Calculated properties

monoclinic ordered Mg₀.₁₂₅Cd₀.₃₇₅Zn₀.₅O in Cm, neutral zinc vacancy (site 3 of 3), 32-atom cell / r2SCAN+rVV10 / net spin moment of the cell 1.93 μB / largest spin moment on one atom 0.358 μB
gallium selenide, neutral gallium antisite on the selenium site in a sheet, 36-atom cell / HSEsol (remark: doubtful) / net spin moment of the cell 1 μB
trigonal GaAl₂N₃ in P3m1, neutral aluminum vacancy (site 1 of 4), 48-atom cell / PBE (remark: doubtful: the moment doesn't fit the electron count, so bands are partly filled on this k-mesh) / net spin moment of the cell 1.875 μB / largest spin moment on one atom 0.397 μB
InAlPAs in Pmm2, S substituting for As, 12.5% S / revPBE (remark: doubtful: the moment doesn't fit the electron count, so bands are partly filled on this k-mesh) / net spin moment of the cell 0.668 μB / largest spin moment on one atom 0.077 μB
Li2TiMoO6 in R3, Zn substituting for Li (6-fold site), 12.5% Zn / PW91 (remark: doubtful) / net spin moment of the cell 1 μB / largest spin moment on one atom 0.171 μB
tetragonal ordered Hf₀.₅Zr₀.₅GeO₄ in I4̄, gallium dopant on a germanium site (site 1 of 2), 1 in 4 / PBEsol / net spin moment of the cell 0.999 μB / largest spin moment on one atom 0.070 μB
Cu2GaAlO4 in P-3m1, neutral Ga vacancy, 32-atom cell / PBE (remark: doubtful) / net spin moment of the cell 0.020 μB / largest spin moment on one atom 0.004 μB
TaNbO5 in Pm, N substituting for O (site 3 of 5), 5% N / PBE / net spin moment of the cell 1 μB / largest spin moment on one atom 0.730 μB